First-principles data

Nb3VN4 (space group P3m1), (11-20) surface, 7.8 Å film by PBEsol => work function 3.8 eV
cubic Al(001) surface (space group No. 213), t_film = 10.4 Å by CHGNet 0.3.0 (machine-learned potential) => surface energy 0.5 J/m²; vs experiment: Al (Fm-3m): mean surface energy 0.98 J/m² (solid-vapor surface)
TiMn2Ga3, thin (100)-oriented layer, t_film ≈ 8 Å, surface ∥ parent {110}_tet by PBEsol+DMFT => largest lasting moment of a d shell in the paramagnet 3.150 μB, largest instantaneous moment of a d shell 3.390 μB
orthorhombic Ca4AuSnN2 (space group No. 38) by BEEF-vdW (remark: doubtful: it includes the strain energy of another functional's geometry) => formation energy -0.8 eV per atom
tetragonal TiTaMoAl(110) surface (space group No. 99), t_film = 6.9 Å by rev-vdW-DF2 => work function 4.9 eV
YPdBC (space group P4/nmm), neutral B vacancy, 32-atom cell, from the pure elements by r2SCAN+rVV10 => formation energy 2.6 eV
YInI6, neutral v(Y) defect in a sheet, 32-atom simulation cell by r²SCAN => electron affinity 5.7 eV
LaPdIn4Ga2 (space group P4/mmm), Cd substituting for In, 1 in 16 by HSE06 => substitution energy 0.0 eV
tetragonal Ba4Si3GeN8 (space group No. 81) by r²SCAN (remark: doubtful: the cell and its end members may not have kept one structure) => energy of mixing from BaSiN2 and BaGeN2 in the I-42d structure 12.18 meV/atom
orthorhombic HgZn3O4 (space group No. 31), Al(Hg) defect, site fraction 1/4 by r²SCAN => lattice constant a 6.600 Å, lattice constant b 5.719 Å, lattice constant c 5.369 Å, mean distance from the doped site to its 4 nearest neighbours 1.809 Å, change in volume per atom -2.921 %
FeVO4 (space group Imma), F substituting for O (next to 1 V), 1 in 16 by PBEsol (remark: doubtful) => net spin moment of the cell 0.417 μB, largest spin moment on one atom 3.518 μB
SnNi3S2Se2 (space group C2), neutral S-on-Sn antisite, 32-atom cell by r²SCAN => density of states within about 0.4 eV of the Fermi level 0.739 states/eV per atom
tetragonal Sr3TiO5 (space group No. 140), Na(Sr) defect (10-fold site), site fraction 1/12 by HSE06 (remark: doubtful: it includes the strain energy of another functional's geometry) => substitution energy 4.6 eV
Mg3La2Pd2 (space group C2/m), (100) surface, 4.8 Å film by mBEEF => density of states within about 0.2 eV of the Fermi level 0.926 states/eV per atom
MgZnO2 (space group Pmmn), (100) surface, 6.0 Å film by PBEsol => surface energy 1.9 J/m²
trigonal In8P4As3Sb (space group No. 156), neutral v(P) defect (site 3 of 4), 48-atom supercell, referenced to the pure elements by PBEsol => formation energy 2.2 eV
SrFe2PAs (space group I4mm), Ga substituting for As, 1 in 5 by PBEsol => substitution energy 1.3 eV
orthorhombic GaAl6N7 (space group No. 44), Si(Al) defect (site 3 of 3), with 8.33% silicon by DD-RSH-CAM => calculated gap between filled and empty levels 0.000 eV
monoclinic Cu3Si (space group No. 12), neutral v(Si) defect, 32-atom cell, Cu-rich growth conditions by PBEsol => formation energy 0.7 eV
hexagonal Hf4SbAs2P (space group No. 187) by MACE-MPA-0 (machine-learned potential) => formation energy -0.9 eV per atom
In3Ga2P4Sb (space group P1), neutral Ga interstitial, 40-atom cell, from the pure elements by mBEEF (remark: doubtful: it includes the strain energy of another functional's geometry) => formation energy 2.7 eV
Ba3Pd3Cu (space group C2/m) by r²SCAN => lattice constant a 11.77 Å, lattice constant b 4.440 Å, lattice constant c 15.95 Å, density 6.716 g/cm³, mean distance to the nearest neighbour 2.877 Å, β of the conventional cell 109.3 °
orthorhombic HfNi5RuZn (space group No. 38) by r²SCAN => density 10.72 g/cm³, mean distance to the nearest neighbour 2.503 Å, lattice constant a 4.159 Å, lattice constant b 5.222 Å, lattice constant c 9.111 Å, mean distance from Ni to its 12 nearest neighbours 2.591 Å
Y5InAl2 (space group Fmmm), neutral In-on-Al antisite, 32-atom cell by HSE06 => density of states within about 0.4 eV of the Fermi level 0.677 states/eV per atom
rhombohedral In2CrAlO6 (space group No. 146) by DD-RSH-CAM => magnetic moment 0.3 μB per atom
orthorhombic RbIO2F2(100) surface (space group No. 29), t_film = 4.2 Å by HSE06 => surface energy 0.1 J/m²
hexagonal HfPdZn4 (space group No. 191), Li(Zn) defect, site fraction 1/24 by HSE06 => substitution energy 0.2 eV
MoVS2Se2 (space group Pm), neutral Se vacancy (site 3 of 4), 24-atom cell by HSE06+D3(BJ) => density of states within about 0.4 eV of the Fermi level 0.063 states/eV per atom, spin polarisation near the Fermi level -48.28 %, net spin moment of the cell 2 μB, largest spin moment on one atom 0.714 μB
tetragonal BaPd2Sb2 (space group No. 129), Pb(Sb) defect (4-fold site), site fraction 1/12 by r2SCAN+SOC => density of states within about 0.4 eV of the Fermi level 0.503 states/eV per atom
orthorhombic Y2ScTi3Pt3 (space group No. 38) by PBEsol => density of states within about 0.4 eV of the Fermi level 1.044 states/eV per atom, energy of mixing from ScTiPt and YTiPt in the P-62m structure 2.586 meV/atom
Si7Ge2Sn5 (space group P1), neutral Si-on-Sn antisite (site 3 of 5), 42-atom cell, from the pure elements by r²SCAN => formation energy 0.0 eV
Sc2In3GaN6 (space group C2/m), (100) surface, 14.4 Å film by r²SCAN => surface energy 2.0 J/m²